We ran DFT-r2SCAN on the scandium zinc silicide ScZn2Si2 (C2/m) and found that its average Bader volume per Sc atom is 11.9 Å3, its average Bader volume per Zn atom is 14.9 Å3 and its average Bader volume per Si atom is 21.2 Å3. When GeP (P-3m1) is calculated with r²SCAN+rVV10, the average Bader volume per Ge atom is 17.9 Å3 and the average Bader volume per P atom is 25.8 Å3. When the lithium bismuth sulfide LiBi3S5 (C2/m) is calculated with DFT-r2SCAN, the average Bader volume per Li atom is 4.0 Å3, the average Bader volume per Bi atom is 22.6 Å3 and the average Bader volume per S atom is 29.6 Å3. We ran r²SCAN+rVV10 on C12H8I4N2O2Ru (P-1) and found that its average Bader volume per N atom is 12.0 Å3, its average Bader volume per H atom is 6.6 Å3, its average Bader volume per Ru atom is 13.8 Å3, its average Bader volume per C atom is 10.4 Å3, its average Bader volume per O atom is 21.0 Å3 and its average Bader volume per I atom is 47.4 Å3. We ran DFT-r2SCAN on Ca2MgP2 (Cmc21) and found that its average Bader volume per Ca atom is 14.7 Å3, its average Bader volume per Mg atom is 6.4 Å3 and its average Bader volume per P atom is 41.0 Å3. When BaSrCuGe2Si (Fmmm) is calculated with DFT-r2SCAN, the average Bader volume per Ba atom is 26.9 Å3, the average Bader volume per Sr atom is 20.7 Å3, the average Bader volume per Cu atom is 20.0 Å3, the average Bader volume per Ge atom is 27.9 Å3 and the average Bader volume per Si atom is 25.8 Å3. We ran DFT-r2SCAN on Ca3In intermetallic (P6_3/mmc) and found that its average Bader volume per Ca atom is 19.3 Å3 and its average Bader volume per In atom is 64.7 Å3. We ran r²SCAN+rVV10 on the sodium barium strontium antimonide Na3BaSr2Sb3 (Amm2) and found that its average Bader volume per Na atom is 10.7 Å3, its average Bader volume per Ba atom is 31.4 Å3, its average Bader volume per Sr atom is 23.2 Å3 and its average Bader volume per Sb atom is 61.2 Å3. When the sodium silver manganese chloride Na2Ag2MnCl6 (C2/m) is calculated with r²SCAN+U+rVV10, the average Bader volume per Na atom is 8.8 Å3, the average Bader volume per Ag atom is 19.4 Å3, the average Bader volume per Mn atom is 11.4 Å3 and the average Bader volume per Cl atom is 29.0 Å3. We ran r²SCAN+U+rVV10 on the thallium cadmium iron iodide TlCdFe2I8 (P1) and found that its average Bader volume per Tl atom is 35.0 Å3, its average Bader volume per Cd atom is 19.0 Å3, its average Bader volume per Fe atom is 15.3 Å3 and its average Bader volume per I atom is 47.9 Å3. When the lithium plutonium oxide Li6Pu2O7 (P-1) is calculated with r²SCAN+U, the average Bader volume per Li atom is 3.3 Å3, the average Bader volume per Pu atom is 16.9 Å3 and the average Bader volume per O atom is 18.3 Å3. When the platinum boride Pt4B (P4/nmm) is calculated with DFT-r2SCAN, the average Bader volume per Pt atom is 15.9 Å3 and the average Bader volume per B atom is 6.2 Å3. When RhPd2Pt2 intermetallic (C2/m) is calculated with DFT-r2SCAN, the average Bader volume per Rh atom is 14.0 Å3, the average Bader volume per Pd atom is 14.0 Å3 and the average Bader volume per Pt atom is 16.2 Å3. We ran DFT-r2SCAN on the sodium lithium iridium chloride NaLi2IrCl6 (R3) and found that its average Bader volume per Na atom is 9.0 Å3, its average Bader volume per Li atom is 3.7 Å3, its average Bader volume per Ir atom is 15.0 Å3 and its average Bader volume per Cl atom is 28.9 Å3. When Rb3SF (P4/mbm) is calculated with r²SCAN+rVV10, the average Bader volume per Rb atom is 27.6 Å3, the average Bader volume per S atom is 47.9 Å3 and the average Bader volume per F atom is 15.2 Å3. When Y2RuPd (P4/mmm) is calculated with DFT-r2SCAN, the average Bader volume per Y atom is 14.9 Å3, the average Bader volume per Ru atom is 26.0 Å3 and the average Bader volume per Pd atom is 25.9 Å3.